Calculated properties

With DFT (r2SCAN), we obtain for tetragonal TiTaMoAl(110) [P4mm] (11.5 Å film) a calculated VBM–CBM gap of 0.00 eV.
With HSE12s, we obtain for Ta3NbV [C2/m] a calculated VBM–CBM gap of 0.00 eV.
Calculations on monoclinic Nb4Au(100) [C2/m] (13.4 Å film) with HSEsol yield a calculated VBM–CBM gap of 0.00 eV.
With DFT (r2SCAN), we obtain for tetragonal InSn3Se4(110) [P4/mmm] (14.8 Å film) a calculated VBM–CBM gap of 0.00 eV.